Simulation summary

We ran r²SCAN+rVV10 on a free-standing (001) film of 10 cation layers cut from rutile (P42/mnm) TiO2 (2×2 cell, with 4 HF taken up on each face per 84 Å² cell) (remark: not checked against measurements; sensitive to the arrangement of H; the k-mesh can miss a band edge) and found that its ionization energy averaged over both surfaces is 7.68 eV, its electron affinity χ (two-surface average) is 5.13 eV and its computed electronic band gap (counting any surface states) is 2.55 eV.

When an antiparallel bilayer of H-WTe2 on ZrS2 in AbC CbC stacking (sites lettered from the bottom, anions in capitals, strained to a common lattice) is calculated with r²SCAN+rVV10 (remark: not checked against measurements; rough, as the gap is nearly or fully closed), the energy relative to AbC AcA stacking is 83.96 meV per unit cell, the interlayer distance between facing atomic planes is 3.825 Å and the Δφ (electrostatic potential in vacuum, above minus below) is 458.6 mV.

When Ir substituting for Si in α-quartz silicon(IV) oxide (charge -2, spin 1/2, about C1 symmetry, nucleus: Ir with 4 O at 1.98 to 2.05 Å, part of the defect and with the most spin) is calculated with r²SCAN on HSE06 geometries (remark: transition-metal guests' couplings missed their lab check; the orbital term is left out, and may be large; the isotropic part lacks core polarization; in a test radical the isotropic part was over 25% off the all-electron value), the anisotropic ¹⁹³Ir hyperfine constant b (A∥ = a + 2b) is -19.7 MHz.

We ran ωB97X-D3(BJ) on the gas-phase ligand exchange Pt(CH<sub>3</sub>)<sub>2</sub>(cod) + SiCl<sub>4</sub> → Pt(CH<sub>3</sub>)(cod)Cl + SiCl<sub>3</sub>CH<sub>3</sub> (cod: 1,5-cyclooctadiene) and found that its change in entropy from reactants to products at 298 K and 1 bar is 17.5 J/(mol K) and its reaction zero-point energy change ΔE<sub>ZPE</sub> is 2.1 kJ/mol.

When randomly placed Al atoms on Si sites in nickel disilicide in Fm-3m, No. 225 (12.1 per 100 lattice sites, or 18% of the Si sites, atoms at rest, averaged over directions) is calculated with PBEsol + Kubo-Greenwood (remark: over 15% unsure, as the sampled cells differ; the extrapolation to zero broadening is over 20% unsure; functionals differ widely on it), the residual (zero-temperature) resistivity is 10.2 μΩ·cm and the specific residual resistivity of the defects ρ<sub>0</sub>/c is 0.84 μΩ cm per % of sites.

We ran B3LYP-D4/C-PCM on the first transition state in the aqueous cleavage of the Si-O bond of Si(OSiH3)(OH)F-OSiH3 (a cluster model of SiO2) by two HF (3 further explicit waters, etchant at 1 mol/L, its parts already together, associative path; at this point: Si-F forms) and found that its distance between the central Si and the leaving O is 1.634 Å, its absolute value of the imaginary frequency is 148 1/cm, its Si-F distance (forming bond) is 2.241 Å and its angle of the bond being formed to the leaving-group bond is 82 °.

When P trapped at a vacancy of N in hafnium(III) nitride in Fm-3m, No. 225 (P next to 6 Hf, including the vacancy's formation, P taken from PH3 with release of H2, removed N referred to the pure element) is calculated with r²SCAN (remark: not checked against measurements), the heat of solution without zero-point correction is 3.71 eV and the dissolution energy including zero-point vibrational energy is 3.56 eV.

When Ir substituting for Zn in zincite (zinc monoxide) (net spin 2 μB at charge +1 and 3 μB at charge 0) is calculated with DD-r²SCAN, the configuration-coordinate difference ΔQ between the q = +1 and q = 0 equilibrium geometries is 8.21 amu^½ Å and the largest single-atom relaxation between charge states +1 and 0 is 0.85 Å.

We ran HSE06 on r²SCAN geometries on an In atom (bonded to 6 O; to 5 O without the defect; 3.85 Å from the defect) at an O vacancy (charge 0; the missing O was bonded to 2 In and 2 Zn; nearest metals In at 1.6 Å, In at 1.8 Å, Zn at 2.3 Å, Zn at 2.5 Å and Zn at 3.2 Å) in amorphous In-Ga-Zn-O (In:Ga:Zn = 3:1:1) (remark: such values missed their lab check, which had only other elements; a learned potential made the glass; includes a lasting rearrangement of the glass) and found that its ¹¹⁵In nuclear quadrupole coupling constant (C_Q) is 299 MHz.

When a metal with a share of the trapped electrons at interstitial H (charge -1; with two electrons trapped on metals) in low-density a-InGaZnO<sub>4</sub> model with ρ = 5.24 g·cm⁻³ is calculated with HSE06 ΔSCF on r²SCAN geometries (remark: not checked against measurements; a learned potential made the glass; most sites include a lasting rearrangement of the glass; most sites are probably less stable than at charge +1), the site-to-site variation (1σ) in the Ga 2p core-level shift across the 11 sites where the atom in question is Ga is 0.18 eV.

We ran ωB97X-D3(BJ) on an intermediate formed when TaH<sub>2</sub>F<sub>3</sub> undergoes gas-phase ligand exchange with BH<sub>3</sub> to yield TaH<sub>3</sub>F<sub>2</sub> and BH<sub>2</sub>F (singlet, with both the old and the new bonds) and found that its entropy minus the summed entropies of the isolated reactants, all at 1 bar and 298 K is -154.0 J/(mol K), its r(Ta–B) for the extra bond linking the two reactants is 2.30 Å, its Mayer bond order for the additional inter-reactant Ta-B bond is 0.38, its r(Ta–H) for the extra bond linking the two reactants is 2.04 Å, its Mayer bond order for the additional inter-reactant Ta-H bond is 0.32 and its sum of Hirshfeld atomic charges Σq over the fragment from reactant 1 is 0.01 e.

When an In atom (bonded to 6 O; 3.59 Å from the defect) at an O vacancy holding one H (charge -1; as H on metal; the missing O was bonded to 4 In; nearest metals In at 1.9 Å, In at 2.2 Å, In at 2.4 Å, In at 2.4 Å and In at 3.4 Å) in In<sub>2</sub>O<sub>3</sub> in the amorphous phase is calculated with r²SCAN (remark: such values missed their lab check, which had only other elements; a learned potential made the glass; it may ionize in a larger cell; metals trap two of the electrons, and in HSE06 such forms are almost never as stable as charge +1; includes a lasting rearrangement of the glass), the ¹¹⁵In nuclear quadrupole coupling constant (C_Q) is 115 MHz and the asymmetry parameter η of the electric field gradient tensor is 0.88.

When a lone B ad-atom on Mo(211) is calculated with GGA-PBEsol (remark: not checked against measurements), the adatom adsorption energy E<sub>ads</sub> (gas-phase atom as zero, negative if bound) is -6.748 eV.

When randomly placed Ni atoms on Si sites in Ni2Si in Pnma (6.2 per 100 lattice sites, or 19% of the Si sites, begun with parallel moments) is calculated with GGA-PBEsol, the minimum interatomic distance r<sub>min</sub> for Si-Si pairs is 2.79 Å, the d<sub>min</sub>(Si–Ni) is 2.24 Å and the minimum interatomic distance r<sub>min</sub> for Ni-Ni pairs is 2.33 Å.

When Sc substituting for Zr in monoclinic zirconium oxide (charge 0, spin 1/2, about C1 symmetry, nucleus: Zr with 7 O at 2.05 to 2.26 Å, 2.26 Å from the atom with the most spin) is calculated with PBEsol on HSE06 geometries (remark: a lower, rearranged state exists; the isotropic part lacks core polarization), the anisotropic component (A∥ − A<sub>iso</sub>)/2 of the ⁹¹Zr hyperfine tensor is 0.30 MHz.

We ran LAK with a full core hole on r²SCAN geometries on an O atom (neighbours Ga at 1.87 Å (which has 4 O), Ga at 1.88 Å (4 O), Ga at 1.89 Å (4 O)) in amorphous In-Ga-Zn-O (In:Ga:Zn = 3:1:2) (defect-free, quenched sample 7, 1 eV broadening, energy scale calibrated to ZnO's measured peak) (remark: such values missed their lab check; a learned potential made the glass) and found that its photon energy at which the O K-edge absorption cross section first reaches 0.25 Mb is 532.97 eV, its absorption-weighted mean photon energy ⟨E⟩ at the O K edge from 528 to 548 eV is 538.64 eV, its 1st peak energy in O K-XANES (of 4 peaks) is 535.1 eV, its O K-edge photoabsorption peak location (no. 2 of 4) is 538.2 eV, its energy of the 3rd of 4 peaks in the O K-edge XAS spectrum is 539.8 eV and its O K-edge XANES peak energy (peak 4 of 4) is 546.6 eV.

When the C-O pair (interstitial C and interstitial O) in elemental ruthenium in P6<sub>3</sub>/mmc, No. 194 (96-site supercell) is calculated with r²SCAN (remark: not checked against measurements; may not be converged with the cell's size; only an order of magnitude, with no vibrational entropy), the log₁₀ K<sub>pair</sub> at 100 °C (dilute-limit equilibrium ratio of pair concentration to the product of isolated-solute concentrations, all per host atom) is 1.1 and the log₁₀ K<sub>pair</sub> at 400 °C (dilute-limit equilibrium ratio of pair concentration to the product of isolated-solute concentrations, all per host atom) is 0.9.

We ran r²SCAN on N substituting for O adjacent to N substituting for O in monoclinic gallia (charge +2, at a 3-fold site of O, Ci symmetry, atom: one of the defect's two N, with 1 N and 2 Ga as neighbours) and found that its ω<sub>E</sub> (stiffest axis, all other atoms clamped) is 1128 1/cm, its Einstein-oscillator wavenumber ν̃_E for one atom vibrating along its second-stiffest axis in an otherwise rigid lattice is 639 1/cm and its Einstein-oscillator wavenumber ν̃_E for one atom vibrating along its axis of smallest force constant in an otherwise rigid lattice is 411 1/cm.

We ran r²SCAN on a vacancy on the Al sublattice adjacent to Mg substituting for Al in sapphire (aluminium oxide) (in its lowest form at each charge) (remark: the spin is unsure; the supercell may bias an open shell's anisotropy; not checked against measurements) and found that its minimum eigenvalue of the elastic dipole tensor P(q = -1), electron chemical potential at the VBM (positive for a defect that expands the host) is -2.8 eV, its middle of the three eigenvalues of the elastic dipole P, charge state q = -1, Fermi level pinned at the VBM, P > 0 for expansion is 12.7 eV and its P<sub>max</sub>(q = -1, E<sub>F</sub> = E<sub>VBM</sub>), largest eigenvalue of the elastic dipole tensor (positive = expansion) is 19.6 eV.

We ran a mean-field microkinetic model on rev-vdW-DF2 (worse than guessing on published processes) on thermal ALD of MoSi2 on Mo/Si-terminated tetragonal MoSi2(110) from MoO2Br2, then Si2Cl6, then H2 (doses: 10 Pa for 2 s then 100 Pa for 10 s then 100 Pa for 10 s, with 5 s purges) (remark: this model missed its lab check; some by-products' volatility is assumed; self-limited growth, with solid SiO2 favoured) and found that its net Mo atom uptake per ALD cycle at 300 °C is 1.8 atoms/nm², its net Si atom uptake per ALD cycle at 300 °C is 3.5 atoms/nm², its net Mo atom uptake per ALD cycle at 400 °C is 5.6 atoms/nm² and its net Si atom uptake per ALD cycle at 400 °C is 11 atoms/nm².

We ran rev-vdW-DF2 on the transition state for diffusion of O into the N-terminated ε-TaN(10-11) surface (the most weakly bound atom of an adsorbed layer of 9.5 O atoms/nm² (8 per cell), with the others left on the surface, between its most stable site up to 2.15 Å deep and that 2.15 to 4.3 Å deep) (remark: the layer reconstructs the surface, and other reconstructions may be lower; a whole plane shifted sideways, so it may depend on the slab's size; the saddle leads to a state with a displaced host atom) and found that its signed vertical distance of O above the clean slab's top atoms is -2.90 Å, its r(O–nearest Ta) is 1.95 Å, its r(O–nearest N) is 2.31 Å, its d(O–O) to the nearest other atom of the adlayer is 2.64 Å and its net charge on oxygen (Bader partitioning) is -1.18 e.

We ran HSE06 on r²SCAN geometries on a Ga atom (bonded to 4 O at 1.84 to 1.90 Å) (the lower in coupling of 2 such) in amorphous In-Ga-Zn-O (In:Ga:Zn = 2:3:1) (defect-free, quenched sample 6) (remark: such values missed their lab check; a learned potential made the glass) and found that its ⁷¹Ga quadrupolar coupling constant C_Q is 9.0 MHz.

When the H<sub>3</sub>PO<sub>4</sub>/H<sub>3</sub>O⁺ etching step on Si(OH)<sub>2</sub>-O in the Si(OH)<sub>2</sub>O(SiH<sub>2</sub>O)<sub>4</sub> ring model of SiO<sub>2</sub>, cleaving its Si-O bond in water (3 further explicit waters, etchant at 1 mol/L, its parts already together, an alternative to the lowest path found, associative path) is calculated with ωB97M-V/C-PCM//B3LYP-D4 (remark: this method missed its lab check; the vibrations don't confirm a saddle), the maximum Gibbs energy rise from the reactants or any minimum to a later transition state at 25 °C is 84.4 kJ/mol.

When Pt on La's site in rhombohedral LaAlO3 in R-3c is calculated with HSE (remark: a further charge may be stable), the highest stable charge q is 3 e and the lowest stable charge state is -3 e.